Computed values

## CuMo2SbO8 (space group C2/c), holes
HSE06 with spin–orbit coupling results
remark: The holes are so heavy that they may hop rather than move in bands, which the calculation assumes
S (900 K, doping 1e+18 cm⁻³): 405 uV/K
S (900 K, doping 1e+19 cm⁻³): 614 uV/K
S (900 K, doping 1e+20 cm⁻³): 420 uV/K
S (900 K, doping 1e+21 cm⁻³): 218 uV/K

## MoBaON2 (space group C2221, #20), positive charge carriers (holes)
HSE06 with spin–orbit coupling results
S (900 K, doping 1e+18 cm⁻³): 808 uV/K
S (900 K, doping 1e+19 cm⁻³): 610 uV/K
S (900 K, doping 1e+20 cm⁻³): 412 uV/K
S (900 K, doping 1e+21 cm⁻³): 219 uV/K

## MgPtF6 (magnesium platinum fluoride) (space group R-3, #148), positive charge carriers (holes)
HSE06 with spin–orbit coupling results
remark: The holes are so heavy that they may hop rather than move in bands, which the calculation assumes
S (900 K, doping 1e+18 cm⁻³): 860 uV/K
S (900 K, doping 1e+19 cm⁻³): 662 uV/K
S (900 K, doping 1e+20 cm⁻³): 463 uV/K
S (900 K, doping 1e+21 cm⁻³): 262 uV/K

## SrNiF6 (strontium nickel fluoride) (space group R-3m, #166), positive charge carriers (holes)
r2SCAN+U with spin–orbit coupling results
S (900 K, doping 1e+18 cm⁻³): 842 uV/K
S (900 K, doping 1e+19 cm⁻³): 644 uV/K
S (900 K, doping 1e+20 cm⁻³): 446 uV/K
S (900 K, doping 1e+21 cm⁻³): 254 uV/K

## Sr5Ta4O15 (strontium tantalum oxide) (space group P-3m1, #164), positive charge carriers (holes)
r2SCAN with spin–orbit coupling results
S (900 K, doping 1e+18 cm⁻³): 764 uV/K
S (900 K, doping 1e+19 cm⁻³): 566 uV/K
S (900 K, doping 1e+20 cm⁻³): 371 uV/K
S (900 K, doping 1e+21 cm⁻³): 196 uV/K

## DyAuGe (dysprosium gold germanide) (space group P63mc, #186), conduction electrons
r2SCAN with spin–orbit coupling results
remark: The undoped crystal's own electrons and holes change the coefficient by 10 μV/K or more up to 10²¹ per cm³ at 300 K, up to 10²¹ at 600 K and up to 10²¹ at 900 K, and the second set's often at heavier doping and lower temperature too. Those values hang on the overlap, and on giving electrons and holes the same relaxation time. r2SCAN can close a real gap. In the DFT code and without spin-orbit coupling, HSE06 gives these bands no gap
S (900 K, doping 1e+18 cm⁻³): -17 uV/K
S (900 K, doping 1e+19 cm⁻³): -18 uV/K
S (900 K, doping 1e+20 cm⁻³): -28 uV/K
S (900 K, doping 1e+21 cm⁻³): -85 uV/K

## Mg3CrN4 (magnesium chromium nitride) (space group Pmn21, #31), conduction electrons
HSE06 with spin–orbit coupling results
S (900 K, doping 1e+18 cm⁻³): -824 uV/K
S (900 K, doping 1e+19 cm⁻³): -626 uV/K
S (900 K, doping 1e+20 cm⁻³): -427 uV/K
S (900 K, doping 1e+21 cm⁻³): -229 uV/K

## paralaurionite (PbOHCl), conduction electrons
HSE06 with spin–orbit coupling results
S (900 K, doping 1e+18 cm⁻³): -606 uV/K
S (900 K, doping 1e+19 cm⁻³): -408 uV/K
S (900 K, doping 1e+20 cm⁻³): -215 uV/K
S (900 K, doping 1e+21 cm⁻³): -63 uV/K

## AgCuS (silver copper sulfide) (space group Cmcm, #63), positive charge carriers (holes)
HSE06 with spin–orbit coupling results
S (900 K, doping 1e+18 cm⁻³): 588 uV/K
S (900 K, doping 1e+19 cm⁻³): 427 uV/K
S (900 K, doping 1e+20 cm⁻³): 244 uV/K
S (900 K, doping 1e+21 cm⁻³): 116 uV/K

## LiSbF4 (space group P213), electrons
HSE06 with spin–orbit coupling results
S (900 K, doping 1e+18 cm⁻³): -816 uV/K
S (900 K, doping 1e+19 cm⁻³): -618 uV/K
S (900 K, doping 1e+20 cm⁻³): -419 uV/K
S (900 K, doping 1e+21 cm⁻³): -216 uV/K

## hexagonal perovskite MgRbH3 (space group P63/mmc, #194), positive charge carriers (holes)
HSE06 with spin–orbit coupling results
S (900 K, doping 1e+18 cm⁻³): 715 uV/K
S (900 K, doping 1e+19 cm⁻³): 516 uV/K
S (900 K, doping 1e+20 cm⁻³): 320 uV/K
S (900 K, doping 1e+21 cm⁻³): 134 uV/K

## Sr3Al3N5 (strontium aluminum nitride) (space group P-1, #2), conduction electrons
HSE06 with spin–orbit coupling results
S (900 K, doping 1e+18 cm⁻³): -502 uV/K
S (900 K, doping 1e+19 cm⁻³): -306 uV/K
S (900 K, doping 1e+20 cm⁻³): -136 uV/K